- YP5 in P2_1/m, [010] axis strained by +1.6%, remaining dimensions unchanged: HSE06 hybrid DFT calculated direct gap E_g,dir 1.347 eV, energy relative to the unstrained structure 2.875 meV atom⁻¹, longitudinal stress in uniaxial tension (+) or compression (−) 2.825 GPa
- Ga2AlNP2 in I-4m2, [001] axis strained by +3%, remaining dimensions unchanged: PBEsol+D3(BJ) calculated direct gap E_g,dir 0.438 eV
- Al4P2AsSb in Amm2, -0.75% biaxial strain in the (001) plane: vdW-DF-cx calculated direct gap E_g,dir 0.593 eV
- CaZnO2 in R-3m: HSE06 hybrid DFT calculated direct gap E_g,dir 4.389 eV
- SrBi2O6 in P-31m, +4.5% isotropic strain within the (10-10) plane: SCAN+rVV10 calculated direct gap E_g,dir 1.701 eV
- Li4CuNF2 in Immm: HSE06 hybrid DFT calculated direct gap E_g,dir 2.570 eV
- Na2PbCdCl6 in R3, +0.5% strain applied along the [1-100] axis: GW (G0W0@HSE06) calculated direct gap E_g,dir 6.128 eV
- Ga2AlSb2As in Imm2: r2SCAN meta-GGA calculated direct gap E_g,dir 1.010 eV